DFT results

With LDA, we obtain for a film, in (010) orientation, of ordered Sn₀.₅Ge₀.₂₅Si₀.₂₅ (about 8 Å thick (on the ordered crystal's own axes), with Pb for the outermost Ge) a work function of 4.29 eV.
With r2SCAN, we obtain for the (101) surface of La2BiO2 [I4/mmm] (7.7 Å film) a work function of 2.05 eV.
Calculations on rock-salt lanthanum arsenide (001) [Fm3̄m] (6.1 Å film) with PBEsol yield a work function of 3.64 eV.
With LDA, we obtain for AlGa₂Sb₃ (112̄0) [P3m1] (6.5 Å film) a work function of 4.87 eV.